[r2SCAN+rVV10] orthorhombic Er2Mg3In3 [Pmmm, orthorhombic]: bulk modulus = 59 GPa
[r²SCAN] BaSr2SiO5 [I4/mcm]: bulk modulus = 94 GPa
[r2SCAN+rVV10] trigonal sodium sulphite [P-3, trigonal]: bulk modulus = 50 GPa
[r2SCAN+rVV10] La2Mo2O9 [P1]: bulk modulus = 92 GPa